crystal & space group & system & method & remark & calculated band gap [eV] & experimental value \\
\hline
InGa$_2$AsSb$_2$ & I$\bar{4}$m2 & - & r²SCAN & doubtful: the gap is so narrow that the bands may be crossed or inverted & 0.13 & - \\
FePdPt$_2$ & P4/mmm & at the lattice parameters of FePdNi$_2$ & revTPSS & - & 0.00 & - \\
SnSi$_4$C$_5$ & P3m1 & - & HSE06@PBE & - & 1.59 & - \\
Sr$_2$HfZrO$_6$ & I4/m & - & GGA-PBE & - & 3.97 & - \\
ZrNi$_4$In & F$\bar{4}$3m & - & AM05 & - & 0.00 & - \\
Sn$_2$Ge$_2$SeTe$_3$ & - & 2D sheet, -0.8% equibiaxial in-plane strain & rev-vdW-DF2 & - & 0.24 & - \\
In$_6$Se$_7$ & P2$_1$/m & under biaxial strain of -1.5% in the (100) plane & GGA-PBE & - & 0.00 & unstrained In6Se7 (monoclinic, In6Te7 type, P21/m): band gap = 0.34 eV (indirect) \\
MgCdSSe & Pmm2 & - & HSE06 & - & 2.55 & - \\